First-principles data

Formula	Symmetry	Case	Functional	Remark	Result
ordered Sn0.5Ge0.5Se0.125S0.125Te0.75	P-1, #2	+1.2% biaxial strain parallel to (001)	GGA-PBEsol	-	cell volume per atom 27.3 Å³/atom
triclinic CaGe<sub>2</sub>O<sub>5</sub>	-	at 6 GPa	HSE	-	calculated lowest direct bandgap 5.054 eV
SnNi<sub>3</sub>Y<sub>2</sub>Ge<sub>4</sub>	P-4m2	-	HSE	-	ΔE<sub>f</sub> -0.61 eV per atom
In<sub>2</sub>SnSe<sub>2</sub>Te<sub>2</sub>	I-4m2	-	MN15-L	doubtful	density of electronic states g(E) within roughly 0.2 eV on either side of the Fermi level 0.285 states/eV per atom